First-principles data

Within DFT (PBEsol), the neutral H_{i} defect in Cu2MgO4 (space group No. 141) (28-atom host supercell) (remark: doubtful) is found to have a total magnetic moment per cell of 0.302 μB and a maximum site-projected spin moment of 0.052 μB. Within r²SCAN+rVV10, the neutral v_{Mo} defect (site 2 of 2) in Mo2TiSe2Te4 (space group No. 156) (36-atom host supercell) (remark: doubtful: the moment doesn't fit the electron count, so bands are partly filled on this k-mesh) is found to have a total magnetic moment per cell of 0.747 μB and a maximum site-projected spin moment of 0.090 μB. Within r²SCAN+D3(BJ), the H_{O} defect in NaCl-type baria (substituted fraction x = 1/16) (remark: doubtful) is found to have a total magnetic moment per cell of 0.000 μB and a maximum site-projected spin moment of 0.000 μB. The Al_{Mo} defect in hexagonal molybdenum(IV) telluride (substituted fraction x = 1/8) was studied in DFT (r2SCAN) (remark: doubtful: the moment doesn't fit the electron count, so bands are partly filled on this k-mesh), where its total magnetic moment per cell equals 2.75 μB and its maximum site-projected spin moment equals 0.708 μB. Within DFT (PBEsol), the Ir_{Mg} defect in wurtzite-derived Mg2PN3 (substituted fraction x = 1/12) is found to have a total magnetic moment per cell of 1 μB and a maximum site-projected spin moment of 0.452 μB. Within DFT (r2SCAN), the N_{O} defect in BaB2GeO6 (space group No. 148) (substituted fraction x = 1/24) is found to have a total magnetic moment per cell of 1 μB and a maximum site-projected spin moment of 0.507 μB. Within DFT (PBEsol), Cu substituting for Co in Sr2CoGe2O7 (space group P-421m) (1 in 4) is found to have a total magnetic moment per cell of 10 μB and a maximum site-projected spin moment of 2.494 μB. Within DFT (r2SCAN), Ra substituting for Cs in CsNO2 (space group P3121) (1 in 9) is found to have a total magnetic moment per cell of 1 μB and a maximum site-projected spin moment of 0.124 μB. The Ni_{Rh} defect in RhInSr3O6 (space group No. 167) (substituted fraction x = 1/4) was studied in r²SCAN+rVV10, where its total magnetic moment per cell equals 1 μB and its maximum site-projected spin moment equals 1.018 μB. Within hybrid DFT (HSE06), the neutral v_{P} defect (4-fold site) in Zn4RbP3 (space group No. 166) (32-atom host supercell) (remark: doubtful) is found to have a total magnetic moment per cell of 0.500 μB and a maximum site-projected spin moment of 0.045 μB. Within r²SCAN+D3(BJ), the Cd_{Sn} defect in 4H-stannic sulfide (substituted fraction x = 1/18) is found to have a total magnetic moment per cell of 2 μB and a maximum site-projected spin moment of 0.236 μB. The neutral v_{N} defect (next to 2 Al, 1 Ga and 1 In) in Al5Ga2InN8 (space group No. 115) (32-atom host supercell) was studied in DFT (PBEsol), where its total magnetic moment per cell equals 0.939 μB and its maximum site-projected spin moment equals 0.051 μB. Within DFT (PBEsol), the Sc_{Sr} defect in MgSrH4 (space group No. 36) (substituted fraction x = 1/8) is found to have a total magnetic moment per cell of 1 μB and a maximum site-projected spin moment of 0.247 μB. Within r²SCAN+D3(BJ), Nb substituting for Hf (site 2 of 4) in Hf4S5Se3 (space group P3m1) (1 in 12) is found to have a total magnetic moment per cell of 1 μB and a maximum site-projected spin moment of 0.599 μB. The Sb_{Se} defect (site 1 of 3) in In4Se3S (space group No. 44) (substituted fraction x = 1/12) was studied in r²SCAN+rVV10, where its total magnetic moment per cell equals 0.924 μB and its maximum site-projected spin moment equals 0.221 μB. The Ir_{Ru} defect in RuNa4H6 (space group No. 167) (substituted fraction x = 1/4) was studied in BLYP (remark: doubtful), where its total magnetic moment per cell equals 0.006 μB and its maximum site-projected spin moment equals 0.000 μB.